We ran r²SCAN-D4//PBE0-D3(BJ) on the gas-phase reaction Zr(NEtMe)4 → ZrH(NEtMe)3 + MeN=CHMe (remark: not checked against measurements; the saddle lies below the separated products) and found that its enthalpy of activation, ΔH‡, at T = 298 K for one step is 150.7 kJ mol⁻¹.
We ran HSE06 ΔSCF on an O atom (bonded to 3 Zr at 2.07 to 2.21 Å; 5.8 Å into the amorphous ZrO2 from the interface) in a stack of amorphous ZrO₂ film on amorphous Al₂O₃ (remark: atoms' shifts narrowly missed their lab check; one small model of the interface) and found that its O 1s core-electron binding energy shift (ΔCEBE), with the a-ZrO₂ interior average set to zero is -0.06 eV.
When gaseous CoH(SiHCl2)(CO)3 is calculated with ωB97X-D3(BJ), the molecular dipole moment is 2.93 D.
We ran r²SCAN-D4//ωB97X-D3(BJ) on dissociative electron attachment to gas-phase RhH(CO)₂ yielding Rh(CO)₂⁻ + H (remark: not checked against measurements) and found that its minimum energy thermochemically required for the reaction at 0 K is 0.64 eV.
When Sc₂Pt [#62] (geometry optimized at the r²SCAN level, axis convention b < a < c) is calculated with r²SCAN + SOC, the areal ballistic conductance for transport normal to the (111) plane is 0.296 ×10¹⁵ S/m².
When the third transition structure along the Si–N scission pathway for the aqueous reaction of H₂F₃⁻ with silicon nitride modeled as a Si(NH₂)₂(OH)-NHSiH₃ cluster (3 further explicit waters, etchant at 1 mol/L, associative path; at this point: Si-F forms) is calculated with ωB97M-V/SMD//B3LYP-D4, the WBI(Si–N_leaving) is 0.73, the IAO charge on the central Si atom is 1.85 e, the net atomic charge of the leaving N from IAO population analysis is -1.21 e and the forming-bond Si–F Wiberg index is 0.10.
When an In atom (neighbours O at 2.06, 2.15, 2.18 and 2.32 Å; H at 1.81 Å; nearest metal Zn at 3.10 Å; 1.81 Å from the defect) at an O vacancy holding one H (charge -1; as H on metal; the missing O was bonded to 3 In; nearest metals In at 1.9 Å, In at 2.2 Å, In at 2.4 Å, In at 2.5 Å and Ga at 3.6 Å) in amorphous In-Ga-Zn oxide (In:Ga:Zn = 5:1:6) is calculated with LAK ΔSCF on r²SCAN geometries (remark: not checked against measurements; a learned potential made the glass; it may ionize in a larger cell; metals trap two of the electrons, and in HSE06 such forms are almost never as stable as charge +1; includes a lasting rearrangement of the glass; without the cell's charged background, about 0.2 eV higher per unit of positive charge), the In 3d BE shift vs. mean In BE of the defect-free film is 0.24 eV.
We ran ωB97M-V//ωB97X-D3(BJ) on the gas-phase dissociation HfCp2(OMe)2⁻ → HfCp2(OMe)⁻ + OCH3 (remark: not checked against measurements; more diffuse functions might bind the anion more; the ion is at best metastable) and found that its D(0 K) is 3.93 eV.
When the gas-phase reaction Hf(CH3O)(MeCp)2(CH3) → Hf(MeCp)2(CH3) + CH3O is calculated with a collision-limit estimate on PBE0-D3(BJ) with Lindemann falloff (remark: not checked against measurements), the log10 of the upper limit to the rate constant in s⁻¹ at 300 °C in 100 Pa of N₂ is -19.0.
When Na on Ge's site in diamond-cubic Ge [Fd-3m] is calculated with r²SCAN with HSE06 band edges (remark: a further charge may be stable; a charge may not be stable; this method missed its lab check), the highest thermodynamically stable charge state is -1 e and the lowest stable defect charge state is -3 e.
We ran ωB97M-V//ωB97X-D3(BJ) on gaseous PbBr3⁺ (rearranged, cation of: lead tribromide) and found that its multiplicity of the electronic ground state is 1.
When HCOOH on an a-HfO₂ surface with an OH density of 6.7 nm⁻² (adsorbed without dissociation, 0.84/nm²) is calculated with HSE06-D3//r²SCAN+rVV10 (remark: not checked against measurements; one small patch, and a learned potential made the glass; at best metastable, as a reacted form is lower in r2SCAN+rVV10), the adsorption energy, negative when adsorption is favourable is -1.19 eV.
When rutile-type TiO₂ ((101) film strained 50% of the way to the lattice of SnO2, space group P1, the ideal rutile cell's axes, single domain at 0 K and fixed strain) is calculated with r²SCAN+rVV10 with PBEsol's Born charges and ε∞ (remark: this method missed its lab check; its symmetry isn't settled; r2SCAN+rVV10 missed a lab check of how strain shifts anatase's soft mode; undoped rutile TiO2 comes out much too soft), the electric-field-induced polarisation at 1 MV/cm along the softer of the two film-normal directions is 30.16 μC/cm² and the out-of-plane Wst at 1 MV/cm (softer field polarity) is 15.54 J/cm³.
We ran r2SCAN on an In atom (bonded to 5 O; 2.62 Å from the defect) at an O vacancy (charge +2; the missing O was bonded to 3 In and 2 Zn; nearest metals Zn at 2.2 Å, In at 2.4 Å, In at 2.4 Å, Zn at 2.4 Å and In at 2.6 Å) in amorphous In-Zn mixed oxide with a molar In-to-Zn ratio of 1:2 (remark: such values missed their lab check, which had only other elements; a learned potential made the glass) and found that its ¹¹⁵In nuclear quadrupole coupling constant (C_Q) is 215 MHz and its quadrupole asymmetry parameter η is 0.74.
We ran PBE0-D3(BJ) on the gas-phase reaction ZrCl3(NEt2) → ZrCl2(NEt2) + Cl (remark: not checked against measurements) and found that its bond-breaking enthalpy at 298 K is 485.4 kJ mol⁻¹ and its entropy change of the reaction at 298 K and 1 bar is 141 J/(mol K).
When a surface Co atom (bonded to 9 Co, and to Ru of the adsorbate; 0.1 Å below the adsorbate-free surface's top heavy atom) beside the adsorbed product of the step Ru(dmbd)(CO)3 → Ru(dmbd)(CO)2* + CO* (dmbd = 2,3-dimethylbutadiene) on bare Co(0001) (coverage 1.19 per nm²) is calculated with r²SCAN on r²SCAN+rVV10 geometries (remark: the product may have lower forms), the ground-state partial charge on Co from Bader analysis is -0.05 e, the atoms-in-molecules (AIM) charge on Co with the core vacancy present and its charge counted is -0.17 e, the m_spin at the Co site (ground state) is 1.83 Bohr magnetons and the local spin magnetic moment on Co in the core-hole state is 0.47 Bohr magnetons.
We ran ωB97X-D3(BJ) on gaseous V(OH)2 (name: dihydroxovanadium) and found that its center-to-ligand V-O separation is 1.788 Å and its O–V–O angle is 179 degrees.
We ran r²SCAN+rVV10 on the reaction hexyne → C6H9* + H* (by C-H scission; hexyne = 3-hexyne) on bare Ru(0001) (1.01 nm² cell) and found that its q_Bader of the reacting Ru atom at the transition state is 0.15 e, its q_Bader of the reacting C atom at the transition state is -0.05 e and its q_Bader of the reacting H atom at the transition state is -0.06 e.
We ran r2SCAN on an excess fluorine atom in a-Ta₃₆Si₁₄N₅₀ (in one cell, at the highest saddle of the easiest endless path, with nearby atoms Si 2.05, Ta 2.23, Ta 2.23, N 2.27, Ta 2.57 Å away) (remark: a learned potential made the glass) and found that its AIM charge of F is -0.87 e, its approximate V̄_F per atom is 4.5 Å3 and its largest displacement of any host atom (here Si) is 0.59 Å.
When gaseous HfCl3(OCH2CF3) (name: trichloro(2,2,2-trifluoroethoxo)hafnium) is calculated with ωB97X-D3(BJ), the center-to-ligand Hf-Cl separation is 2.333 Å, the Hf–O distance is 1.893 Å, the Cl–Hf–Cl angle is 110 degrees, the minimum bond angle θ(Cl–Hf–O) is 108 degrees and the largest chlorine–hafnium–oxygen bond angle is 109 degrees.
When the first transition state in the aqueous cleavage of the Si-N bond of Si(OSi(OH)3)(OH)2-NHSiH3 (a cluster model of nitride with silica on it) by acid hydrolysis with H3O⁺ (3 further explicit waters, etchant at 1 mol/L, associative path; at this point: Si-O forms) is calculated with B3LYP-D4/C-PCM, the length of the Si–N bond to the leaving group is 1.866 Å, the magnitude of the imaginary wavenumber is 140 cm⁻¹, the silicon–oxygen separation along the forming bond is 2.339 Å and the angle between the incoming and leaving groups at the reaction center is 176 degrees.
We ran r²SCAN+rVV10 on aniline adsorbed on β-Si3N4(0001) with 6.0 NH2 and 6.0 NH per nm² (adsorbed without dissociation, 0.67/nm²) and found that its shortest N-H···N hydrogen bond length, from the adsorbate's H to the acceptor is 2.08 Å, its largest change in d(C–N) from the free to the adsorbed molecule is -0.014 Å and its largest change in d(N–H) from the free to the adsorbed molecule is 0.010 Å.
We ran r²SCAN on r²SCAN+rVV10 geometries on a surface O atom (bonded to 5 Mg, and to Zn of the adsorbate; 0.1 Å above the adsorbate-free surface's top heavy atom) beside intact adsorbed ZnEt2 on bare MgO(100) (coverage 0.71 per nm²) and found that its ground-state partial charge on O from Bader analysis is -1.61 e and its atoms-in-molecules (AIM) charge on O with the core vacancy present and its charge counted is -0.94 e.
When Mo(CO)6 adsorbed on a full inhibitor layer of butanal (bound by butanal → C4H7O* + ½ H2; 4.0 per nm²), less one molecule per cell, on bare W(110) (1.48 nm² cell, gas at 10 Pa) is calculated with transition-state theory on rev-vdW-DF2//r²SCAN+rVV10 (remark: not checked against measurements; with estimated vibrations), the common logarithm of the fraction of sites occupied by the intact molecule at equilibrium at 250 °C, disregarding reactions is -9.7.
We ran harmonic transition-state theory on RPBE//rev-vdW-DF2 on Mo(c-CCHCHCHCH)(CH₂CHCH₂)(CO)₂* → Mo(CH₂CHCH₂)(CO)₂* + c-CCHCHCHCH* on Mo(110) and found that its log10 of the rate constant of the forward reaction in s⁻¹ at 200 °C is 8.8, its log10 of the rate constant of the forward reaction in s⁻¹ at 300 °C is 9.5, its log10 of the rate constant of the forward reaction in s⁻¹ at 400 °C is 10.0 and its 300 °C reverse rate constant per site at unit coverages, log10(k/s⁻¹) is 9.1.
When the ligand transfer F* + BCl3 → Cl* + BFCl2, which hands Cl to a top Al atom (originally bonded to 3 O and 3 F) on fluorinated alpha-Al₂O₃(0001), 15.3 F/nm² (A = 1.37 nm² per surface cell) is calculated with ωB97M-V//r²SCAN+rVV10 (remark: r2SCAN+rVV10 missed its lab check on barriers; a surface atom is also pulled from its site), the energy barrier from the adsorbed state is 2.66 eV, the transition state energy with respect to the separated reactants is 2.33 eV, the reverse barrier height referenced to the adsorbed products is 0.67 eV and the overall activation barrier including product desorption (maximum energy increase from any state to a subsequent one) is 2.66 eV.
We ran LDA on B-substituted wurtzite GaN (4.17% cation-site substitution) ((0001) film biaxially strained by -3%, one Ga₄₆B₂N₄₈ SQS, P reversal in 48 f.u., lowest path found, path unconstrained) (remark: not checked against measurements) and found that its energy barrier for polarization reversal is 131.7 meV per formula unit.
When an F atom (in ClF2; bonded to Cl, and to In of the surface) of reacted ClF3 (split into ClF2 (on In and O) and F (on Zn)) on bare non-crystalline InGaZnO₄ (at a coverage of 0.86/nm²) is calculated with r²SCAN ΔSCF on r²SCAN+rVV10 geometries (remark: not checked against measurements; one small patch, and a learned potential made the glass; other products may be lower), the initial-state part of the F 1s shift (relative to F bonded to Cl in gaseous ClF3, the mean over its unlike such atoms) is -0.40 eV.
We ran r²SCAN + SOC + Boltzmann transport with a constant mean free path on OsGe₂ [#12] (r²SCAN geometry, b < c < a setting) (remark: the same calculation in r2SCAN missed its lab check; its Fermi surface is small, so slight doping could change this greatly; it has a gap, or nearly one, in some functional, so may be no metal; a component's sign depends on the scattering that is assumed; so anisotropic that a polycrystal's value can lie far from the mean) and found that its direction-averaged initial slope dρ_H/dB of the ordinary Hall resistivity at 295 K (negative if electron-like) is 12.0 ×10⁻¹⁰ m³/C.
We ran r2SCAN on vanadium (V, which isn't a vacancy) on C's site in C [Fd-3m] and found that its V–C nearest-neighbour bond length for charge +1 is 1.75 Å and its vanadium displacement from the lattice site in the +1 charge state is 0.53 Å.
When W5 cluster adsorbed on clean alpha-MoO₃(010) (best structure from the search, no reaction with the substrate) is calculated with r²SCAN+rVV10 (remark: this method missed its lab check; an atom lies within the surface; may include a change of the surface itself; a much lower form may have been missed; a larger cell may hold a lower, longer shape; rests on an intact structure that is metastable against reacting with the surface), the ΔE for detaching one adatom to infinite separation on the surface is -0.77 eV.
When a Ti-on-La substitution (TiLa) in hexagonal La₂O₃ (dopant-favourable growth limit, (Δμ_Ti, Δμ_La) = (-0.27, -1.02) eV with respect to the elements) is calculated with r²SCAN with HSE06 band edges (remark: not checked against measurements), the charge-state +1 formation energy (EF at the VB maximum) is -2.67 eV, the charge-state 0 formation energy (EF at the VB maximum) is 1.57 eV, the charge-state -1 formation energy (EF at the VB maximum) is 6.16 eV, the charge-state -2 formation energy (EF at the VB maximum) is 10.97 eV, the charge-state -3 formation energy (EF at the VB maximum) is 16.12 eV and the ΔHf (EF = E_VBM + Eg/2) is -0.03 eV.